CsGaF4 (#123) / r2SCAN+D4 / max. Γ phonon freq. (computed cell): 620.5 cm⁻¹
RaMg2Se3 (#71) / DFT-HSE06 / max. Γ phonon freq. (computed cell): 287.6 cm⁻¹
Ba4Zn2AsP3 (#8) / DFT-r2SCAN / max. Γ phonon freq. (computed cell): 268.2 cm⁻¹ / E_mix (ref. Ba2ZnAs2 and Ba2ZnP2, both Ibam): 1.599 meV atom⁻¹
YLuGe2O7 (#5) / DFT-r2SCAN (remark: doubtful: the cells may differ in a second way, such as a distortion that only some of them made, so their differences needn't come from the stated change) / max. Γ phonon freq. (computed cell): 943.4 cm⁻¹
CoSbTe (#198) / DFT-HSE06 / max. Γ phonon freq. (computed cell): 265.9 cm⁻¹
L12 Ni3Sn (#221) / DFT-PBEsol / max. Γ phonon freq. (computed cell): 278.7 cm⁻¹ / isotropic Poisson ratio (VRH): 0.298 / longitudinal wave velocity of the polycrystalline aggregate: 5.590 km/s / polycrystalline transverse sound velocity: 3.000 km/s / elastic Debye temperature θ_D: 430.5 K
KScSTe (#160) / DFT-r2SCAN / max. Γ phonon freq. (computed cell): 290.8 cm⁻¹
CaSi2 (#212) / DFT-PBEsol / max. Γ phonon freq. (computed cell): 459.9 cm⁻¹
Sc2O3 (P-421c) / DFT-PBEsol / max. Γ phonon freq. (computed cell): 721.1 cm⁻¹
AuNi2In (#22) / SevenNet-0 (machine-learned potential) / max. Γ phonon freq. (computed cell): 203.3 cm⁻¹
Fe2CoSi (#12) / PET-OMat-S (machine-learned potential) / max. Γ phonon freq. (computed cell): 356.6 cm⁻¹
Ti3Ag (#223) / EAM (force field) / max. Γ phonon freq. (computed cell): 371.3 cm⁻¹